DFT (PBEsol) predicts that the TlCuTiTe3(010) surface (space group No. 11) (thickness t = 5.8 Å) has a density of states within about 0.2 eV of the Fermi energy of 0.550 states/eV per atom.

HSE06 hybrid DFT gives MgZrSb (space group No. 139) a density of states within about 0.2 eV of the Fermi energy of 0.443 states/eV per atom.

HSE06 hybrid DFT predicts that NbCo2Al3 (space group No. 123) has a density of states within about 0.2 eV of the Fermi energy of 0.308 states/eV per atom.

r2SCAN meta-GGA gives the (10-10) surface of AgMnSe2 (space group P-3m1) (13.0 Å film) a density of states within about 0.2 eV of the Fermi energy of 0.317 states/eV per atom, an electron spin polarization in an energy window around E_F of 98.43 % and a largest atomic spin magnetic moment of 4.163 μ_B.